Formula, Case, Functional, Remark, Result
organosilicate glass (SiCOH) with one methyl group to each Si (modelled as Si22C22O33H66), one NH3 molecule, r2SCAN on r2SCAN+rVV10 geometries, "not checked against measurements; the glass is a bond-switching model; in some cells what the saddle joins is unconfirmed, or the barrier is only a lower bound for its path, or a lower path may be missing, or one of the path's saddles is unconfirmed, so the barrier may be too low, or the top is approximate, as no saddle converged, or the gas only turns or shifts at the saddle", "barrier to permeation (highest point of the easiest path through the glass, relative to the free gas, median over 5 cells) 0.16 eV; barrier to diffusion (highest point of the easiest path through the glass, relative to the lowest site, median over 5 cells) 0.38 eV"
glassy Nb2O5, one H2 molecule, r2SCAN+rVV10, not checked against measurements; a learned potential made the glass, "barrier to permeation (highest point of the easiest path through the glass, relative to the free gas, median over 5 cells) 0.70 eV; barrier to permeation with zero-point energy (highest point of the easiest path through the glass, relative to the free gas, median over 5 cells) 0.84 eV; barrier to diffusion (highest point of the easiest path through the glass, relative to the lowest site, median over 5 cells) 0.86 eV; barrier to diffusion with zero-point energy (highest point of the easiest path through the glass, relative to the lowest site, median over 5 cells) 0.89 eV"
normal-density SiO2 continuous random network generated by bond switching, "one N2 molecule, at one supercell's bottleneck, ringed by 7 Si and 7 O atoms and centred 2.32 Å from the nearest atom of the empty host, with a closest N–O contact of 2.53 Å", PBE0-D3(BJ) on r2SCAN+rVV10 geometries, the same calculation in r2SCAN+rVV10 missed its lab check on average over such films; the glass is a bond-switching model, "barrier to permeation (highest point of the easiest path through the glass, relative to the free gas) 1.10 eV; barrier to diffusion (highest point of the easiest path through the glass, relative to the lowest site) 1.40 eV"
"B/P co-doped amorphous silica (3 B and 2 P per 14 Si, Si28B6P4O75 supercell)", "one NO molecule, one cell's bottleneck, 4 Si/1 B/2 P/7 O ring, center 1.88 Å from nearest pristine-glass atom, min. contact 2.33 Å (N–O)", PBE0-D3(BJ) on r2SCAN+rVV10 geometries, not checked against measurements; the glass is a bond-switching model; the search can miss sites where the gas takes an electron or reacts, "barrier to permeation (highest point of the easiest path through the glass, relative to the free gas) 1.18 eV; barrier to diffusion (highest point of the easiest path through the glass, relative to the lowest site) 1.48 eV"
amorphous SiOCN with 11% H (modelled as Si40O40N18C10H14), one triplet O2 molecule, r2SCAN+rVV10, not checked against measurements; the glass is a bond-switching model; the search can miss sites where the gas takes an electron or reacts; in some cells the barrier is only a lower bound for its path, "barrier to permeation (highest point of the easiest path through the glass, relative to the free gas, median over 5 cells) 0.46 eV; barrier to permeation with zero-point energy (highest point of the easiest path through the glass, relative to the free gas, median over 5 cells) 0.50 eV; barrier to diffusion (highest point of the easiest path through the glass, relative to the lowest site, median over 5 cells) 0.79 eV; barrier to diffusion with zero-point energy (highest point of the easiest path through the glass, relative to the lowest site, median over 5 cells) 0.81 eV"
glassy Si4O5N2, "one Ne atom, at one supercell's bottleneck, ringed by 7 Si, 3 N and 4 O atoms and centred 2.2 Å from the nearest atom of the empty host, with a closest Ne–O contact of 2.40 Å", r2SCAN+rVV10, not checked against measurements; a learned potential made the glass, "barrier to permeation (highest point of the easiest path through the glass, relative to the free gas) 0.29 eV; barrier to diffusion (highest point of the easiest path through the glass, relative to the lowest site) 0.45 eV; zero-point correction to the barrier to permeation 0.03 eV"
OSG (SiCOH) with a Si-CH2-Si to Si-O-Si ratio of 1:3 (Si32C16O48H32 cell), one HF molecule, PBE0-D3(BJ) on r2SCAN+rVV10 geometries, not checked against measurements; the glass is a bond-switching model, "barrier to permeation (highest point of the easiest path through the glass, relative to the free gas, median over 5 cells) -0.06 eV; barrier to diffusion (highest point of the easiest path through the glass, relative to the lowest site, median over 5 cells) 0.46 eV"
"phosphosilicate glass (P/Si molar ratio 0.125, simulated as Si32P4O74)", one HF molecule, r2SCAN+rVV10, not checked against measurements; the glass is a bond-switching model; in some cells a lower path may be missing, "barrier to permeation (highest point of the easiest path through the glass, relative to the free gas, median over 5 cells) -0.11 eV; barrier to permeation with zero-point energy (highest point of the easiest path through the glass, relative to the free gas, median over 5 cells) -0.04 eV; barrier to diffusion (highest point of the easiest path through the glass, relative to the lowest site, median over 5 cells) 0.69 eV; barrier to diffusion with zero-point energy (highest point of the easiest path through the glass, relative to the lowest site, median over 5 cells) 0.68 eV"
porous organosilicate glass (SiCOH) with two methyl groups to three Si (modelled as Si27C18O45H54), "one triplet O2 molecule, at one cell's bottleneck, centred 2.62 Å from the nearest atom of the undisturbed glass, closest contact O to H 2.75 Å", r2SCAN on r2SCAN+rVV10 geometries, "not checked against measurements; the glass is a bond-switching model; the search can miss sites where the gas takes an electron or reacts; a lower path may be missing; the top is approximate, as no saddle converged", "barrier to permeation (highest point of the easiest path through the glass, relative to the free gas) -0.04 eV; barrier to diffusion (highest point of the easiest path through the glass, relative to the lowest site) 0.03 eV"
non-crystalline sp² BN, one Ne atom, r2SCAN on r2SCAN+rVV10 geometries, not checked against measurements; the glass is a bond-switching model, "barrier to permeation (highest point of the easiest path through the glass, relative to the free gas, median over 5 cells) 1.71 eV"
organosilica glass (SiCOH) with Si:CH3 = 3:1 (model composition Si30C10O55H30), "one He atom, at the bottleneck of one cell, in a ring of 9 Si and 9 O atoms, centered 2.13 Å from the nearest atom of the unperturbed glass, shortest contact He–H 2.21 Å", rev-vdW-DF2 on r2SCAN+rVV10 geometries, "not checked against measurements; the glass is a bond-switching model; the top is approximate, as no saddle converged", "barrier to permeation (highest point of the easiest path through the glass, relative to the free gas) 0.07 eV; barrier to diffusion (highest point of the easiest path through the glass, relative to the lowest site) 0.12 eV"
"silicon (amorphous, hydrogenated, 10 at.% H, cell formula H12Si108)", "one Ar atom, bottleneck of a single cell, Si11 ring, center 1.8 Å from nearest unperturbed host atom, min. contact Ar–H 2.40 Å", r2SCAN+rVV10, not checked against measurements; a learned potential made the glass; bonds of the glass change, "barrier to permeation (highest point of the easiest path through the glass, relative to the free gas) 4.20 eV; barrier to diffusion (highest point of the easiest path through the glass, relative to the lowest site) 4.43 eV; zero-point correction to the barrier to permeation 0.03 eV"
"hydrogenated amorphous carbon (a-C:H, 36 at.% H, C96H54 cell)", "one Ne atom, bottleneck of a single cell, C21 ring, center 1.44 Å from nearest unperturbed host atom, min. contact Ne–H 1.91 Å", r2SCAN on r2SCAN+rVV10 geometries, not checked against measurements; the glass is a bond-switching model, "barrier to permeation (highest point of the easiest path through the glass, relative to the free gas) 0.79 eV; barrier to diffusion (highest point of the easiest path through the glass, relative to the lowest site) 0.84 eV"
amorphous Al2O3, "one N2 molecule, at one cell's bottleneck, centred 1.42 Å from the nearest atom of the undisturbed glass, closest contact N to Al 1.99 Å", PBE0-D3(BJ) on r2SCAN+rVV10 geometries, "not checked against measurements; a learned potential made the glass; bonds of the glass change; for the intact gas, which may also react with the glass; one of the path's saddles is unconfirmed, so the barrier may be too low; a lower path may be missing", "barrier to permeation (highest point of the easiest path through the glass, relative to the free gas) 4.47 eV; barrier to diffusion (highest point of the easiest path through the glass, relative to the lowest site) 2.98 eV"
"a-SiOC (9 at.% C, H-free, Si42C10O64 supercell)", one triplet O2 molecule, r2SCAN on r2SCAN+rVV10 geometries, not checked against measurements; the glass is a bond-switching model; the search can miss sites where the gas takes an electron or reacts; in some cells the barrier is only a lower bound for its path, "barrier to permeation (highest point of the easiest path through the glass, relative to the free gas, median over 5 cells) 0.54 eV; barrier to diffusion (highest point of the easiest path through the glass, relative to the lowest site, median over 5 cells) 0.64 eV"
glassy Si2N2O, "one He atom, at one supercell's bottleneck, ringed by 6 Si, 4 N and 2 O atoms and centred 1.88 Å from the nearest atom of the empty host, with a closest He–O contact of 2.02 Å", PBE0-D3(BJ) on r2SCAN+rVV10 geometries, not checked against measurements; a learned potential made the glass, "barrier to permeation (highest point of the easiest path through the glass, relative to the free gas) 1.14 eV; barrier to diffusion (highest point of the easiest path through the glass, relative to the lowest site) 1.16 eV"
7 at.% F-doped silica glass (SiOF) modeled as Si36F8O68, "one Kr atom, at the bottleneck of one cell, in a ring of 11 Si and 11 O atoms, centered 1.65 Å from the nearest atom of the unperturbed glass, shortest contact Kr–F 2.71 Å", r2SCAN+rVV10, not checked against measurements; the glass is a bond-switching model, "barrier to permeation (highest point of the easiest path through the glass, relative to the free gas) 1.34 eV; barrier to diffusion (highest point of the easiest path through the glass, relative to the lowest site) 1.62 eV; zero-point correction to the barrier to permeation 0.02 eV"
amorphous SiC:H with a hydrogen content of 42 at.% (simulation cell Si40C44H60), "one H2O molecule, at the limiting constriction of one model cell, a ring with 9 Si and 9 C, centered 1.53 Å from the closest atom of the gas-free glass, tightest contact H–H at 1.79 Å", rev-vdW-DF2 on r2SCAN+rVV10 geometries, not checked against measurements; the glass is a bond-switching model, "barrier to permeation (highest point of the easiest path through the glass, relative to the free gas) 1.05 eV; barrier to diffusion (highest point of the easiest path through the glass, relative to the lowest site) 1.52 eV"
amorphous Ga2O3, "one He atom, at one cell's bottleneck, in a ring of 5 Ga and 5 O atoms, centred 1.7 Å from the nearest atom of the undisturbed glass, closest contact He to O 1.98 Å", rev-vdW-DF2 on r2SCAN+rVV10 geometries, not checked against measurements; a learned potential made the glass, "barrier to permeation (highest point of the easiest path through the glass, relative to the free gas) 1.31 eV; barrier to diffusion (highest point of the easiest path through the glass, relative to the lowest site) 1.03 eV"
hydrogenated amorphous silicon carbonitride (SiCN:H) with 21% H (modelled as Si46N32C26H28), "one CH4 molecule, at one cell's bottleneck, in a ring of 7 Si, 5 C and 2 N atoms, centred 1.33 Å from the nearest atom of the undisturbed glass, closest contact H to H 1.50 Å", rev-vdW-DF2 on r2SCAN+rVV10 geometries, "not checked against measurements; the glass is a bond-switching model; bonds of the glass change; for the intact gas, which may also react with the glass", "barrier to permeation (highest point of the easiest path through the glass, relative to the free gas) 5.48 eV; barrier to diffusion (highest point of the easiest path through the glass, relative to the lowest site) 5.85 eV"
Si28B24N54C8H10 model of amorphous SiBCN with 8 at.% hydrogen, "one CH4 molecule, at one cell's bottleneck, in a ring of 3 Si, 4 B, 1 C and 6 N atoms, centred 1.37 Å from the nearest atom of the undisturbed glass, closest contact H to H 1.90 Å", rev-vdW-DF2 on r2SCAN+rVV10 geometries, "not checked against measurements; the glass is a bond-switching model; for the intact gas, which may also react with the glass", "barrier to permeation (highest point of the easiest path through the glass, relative to the free gas) 2.90 eV; barrier to diffusion (highest point of the easiest path through the glass, relative to the lowest site) 3.37 eV"
amorphous HfO2, "one Ne atom, at one cell's bottleneck, in a ring of 4 Hf and 4 O atoms, centred 1.37 Å from the nearest atom of the undisturbed glass, closest contact Ne to O 2.12 Å", r2SCAN on r2SCAN+rVV10 geometries, not checked against measurements; a learned potential made the glass; bonds of the glass change, "barrier to permeation (highest point of the easiest path through the glass, relative to the free gas) 3.83 eV; barrier to diffusion (highest point of the easiest path through the glass, relative to the lowest site) 3.00 eV"
glassy TiO2, "one Ar atom, at one supercell's bottleneck, ringed by 5 Ti and 5 O atoms and centred 1.36 Å from the nearest atom of the empty host, with a closest Ar–O contact of 2.40 Å", r2SCAN on r2SCAN+rVV10 geometries, not checked against measurements; a learned potential made the glass, "barrier to permeation (highest point of the easiest path through the glass, relative to the free gas) 4.20 eV; barrier to diffusion (highest point of the easiest path through the glass, relative to the lowest site) 2.73 eV"